Calculations on Al6AgCuW4 [C2/m] with DFT (r2SCAN) yield a cell volume per atom of 14.9 A^3/atom.

With PET-MAD-S 1.6 (machine-learned potential), we obtain for Ra2Rb2SO2 [C2/m] a polycrystalline transverse sound velocity of 1.750 km/s and an elastic Debye temperature θ_D of 182.5 K.

Calculations on W2NbCN2 [Cm] with SevenNet-0 (machine-learned potential) yield a ΔH_f of -0.36 eV per atom.

Calculations on AlYPAs [P3m1] with WC yield a ΔH_f of -0.67 eV per atom.

Calculations on TaHf2N [Cmmm] with hybrid DFT (HSE06) yield a cell volume per atom of 16.2 A^3/atom.

With PET-MAD-S 1.6 (machine-learned potential), we obtain for B6P2AsSb3 [P3m1] (-2.4% biaxial strain in the (10-10) plane) (remark: without LO-TO splitting) a top zone-centre optical mode of 815 cm-1.

With hybrid DFT (HSE06), we obtain for Zn2PbSnSeTe3 [Pm] (using the SnPbCd2SeTe3 cell parameters) a theoretical smallest valence-to-conduction band gap at the same k-point of 0.896 eV.

Calculations on HgTlInSnBr4 [Cm] with DFT (r2SCAN) yield a ΔH_f of -0.82 eV per atom.

With DFT (r2SCAN), we obtain for ordered Sr0.5Ca0.5Cd [Fm-3m] a room-temperature resistivity of 16.9 μΩ-cm.

Calculations on Sc2CSb [P6_3/mmc] with DFT (PBEsol) yield a frequency of the lowest Γ-point optical mode (negative values denote imaginary frequencies) of 60.42 cm-1.

Calculations on AlPS2TeSe [P1] with B3LYP yield a theoretical VBM–CBM gap of 2.42 eV.

With PET-OMat-S (machine-learned potential), we obtain for SnMgLi2Se4 [P2/m] (remark: without LO-TO splitting) a top zone-centre optical mode of 290 cm-1.

Calculations on BiIn2SbTe6 [Cm] (+2.25% shear strain between [100] and [010]) with r2SCAN+D3(BJ) yield a theoretical VBM–CBM gap of 0.00 eV.

With hybrid DFT (HSE06), we obtain for ordered Ga0.5Al0.5N [P4/mmm] (at p = 3 GPa) (remark: without LO-TO splitting) a top zone-centre optical mode of 690 cm-1.

Calculations on HgPb6Se7 [I4/mmm] with GFN1-xTB (tight binding) yield a cell volume per atom of 25.6 A^3/atom.

With DFT (r2SCAN), we obtain for Nb4B2SnTe [P-6m2] ([11-20] axis strained uniaxially by -2.4%) a cell volume per atom of 16.5 A^3/atom.

Calculations on PdPtAuTa [I-4m2] with hybrid DFT (HSE06) yield a theoretical VBM–CBM gap of 0.00 eV.

With DFT (PBEsol), we obtain for SrZnSn [P63/mmc] a theoretical VBM–CBM gap of 0.00 eV.

Calculations on NiRuY2 [P4/mmm] with MACE-MPA-0 (machine-learned potential) (remark: without LO-TO splitting) yield a top zone-centre optical mode of 189 cm-1.

Calculations on Ti2TaHfN2 [Pm] with TM yield a cell volume per atom of 13.2 A^3/atom.

With DFT (r2SCAN), we obtain for InAl4As3Bi2 [Imm2] a ΔH_f of -0.29 eV per atom.

With r2SCAN+rVV10, we obtain for RuGe2 [Pnnm] a cell volume per atom of 16.5 A^3/atom.

With MACE-MPA-0+D3(BJ) (machine-learned potential), we obtain for ordered Sr0.75Ca0.25S [Cmmm] a ΔH_f of -2.31 eV per atom.

With vdW-DF3-opt2, we obtain for Cd2AsI [I-42d] a theoretical smallest valence-to-conduction band gap at the same k-point of 0.456 eV.

Calculations on AlNiPtMg [F-43m] with DFT (r2SCAN) yield a lattice constant a of 6.036 Å, a density of 9.214 g/cc and an average nearest-neighbor distance ⟨d_NN⟩ of 2.614 Å.

With DFT (PBEsol), we obtain for Ge2BiSbSe5 [Cm] (remark: without LO-TO splitting) a top zone-centre optical mode of 187 cm-1.

With rSCAN, we obtain for MoTiGe [Pmm2] (using the TiNbGe cell parameters) a theoretical VBM–CBM gap of 0.00 eV.

Calculations on LiAuH2 [R-3m] (-1% uniaxial strain along [11-20]) with MACE-MPA-0 (machine-learned potential) yield a frequency of the lowest Γ-point optical mode (negative values denote imaginary frequencies) of 219.4 cm-1.

With r2SCAN-L, we obtain for WP [P63/mmc] (started as wurtzite) a ΔH_f of 0.29 eV per atom.

With hybrid DFT (HSE06), we obtain for Al3AgY4 [I4/mmm] a cell volume per atom of 23.8 A^3/atom.

With DFT (r2SCAN), we obtain for Heusler Co2MnSi (biaxial ε_∥ = +1.5%, (110) plane) a net spin moment of 1.25 μB per atom. When unstrained Co2MnSi (L2_1, Fm-3m) is measured, the saturation moment per atom is 1.24 μB.

With PET-OMAD-S (machine-learned potential), we obtain for Zn2CuBa [R-3m] a compression modulus of 47 GPa.